Calculations on orthorhombic HfTi2O(100) [Cmmm, orthorhombic] (6.9 Å slab) with hybrid DFT (HSE06) yield a DOS near EF (about ±0.2 eV) of 0.517 states/eV per atom. Calculations on antimony-site lead in cubic ZrRhSb [F-43m, cubic] (25% Pb-doped) with DFT (PBEsol) (remark: doubtful) yield a net spin magnetisation per cell of 0.287 μB and a largest atomic spin magnetic moment of 0.041 μB. With DFT (PBEsol), we obtain for ZrTiO4 [I41md] an atomic volume of 11.5 A^3/atom. Calculations on monoclinic Cu2HgSiSeTe3(010) [Cm, monoclinic] (12.8 Å slab) with r2SCAN+SOC (remark: doubtful: the cells may differ in a second way, such as a distortion that only some of them made, so their differences needn't come from the stated change) yield an E_vac − E_CBM of 4.72 eV. Calculations on bismuth-site germanium in rhombohedral BiInO3 [R3c, rhombohedral] (site fraction 1/8) with DD-r2SCANH yield a calculated energy gap between occupied and unoccupied states of 2.646 eV, a net spin magnetisation per cell of 1 μB and a largest atomic spin magnetic moment of 0.378 μB. Calculations on monoclinic Sr2Pd2Zn3 [C2/m, monoclinic] with DFT (PBEsol) yield a DOS near EF (about ±0.2 eV) of 0.430 states/eV per atom, a G_VRH of 25.88 GPa, a polycrystalline Young's modulus (Hill) of 67.77 GPa, a Hill-averaged Poisson ratio of 0.309, a polycrystalline longitudinal elastic wave velocity vl of 3.783 km/s and a polycrystalline shear wave velocity of 1.988 km/s. With AM05, we obtain for tetragonal Sr2BiF2 [I4/mmm, tetragonal] a DOS near EF (about ±0.4 eV) of 0.159 states/eV per atom. With hybrid DFT (HSE06), we obtain for orthorhombic V8CdIr7 [Fmmm, orthorhombic] (near configuration) a DOS near EF (about ±0.4 eV) of 0.606 states/eV per atom. Calculations on the (001) surface of NbNi2 [I4/mmm] (7.8 Å film) with WC (remark: doubtful: it includes the strain energy of another functional's geometry) yield a γ_surf of 2.67 J/m^2. With hybrid DFT (HSE06), we obtain for monoclinic NbAu5 [P2/m, monoclinic] a calculated bandgap energy of 0.00 eV. Calculations on oxygen-site arsenic (2-fold site) in trigonal Ba5V5O14 [P-3m1, trigonal] (site fraction 1/14) with TM (remark: doubtful: it includes the strain energy of another functional's geometry) yield a substitutional energy of 4.26 eV. Calculations on orthorhombic La2SnO5(010) [Pbam, orthorhombic] (9.7 Å slab) with HISS yield a calculated bandgap energy of 4.36 eV.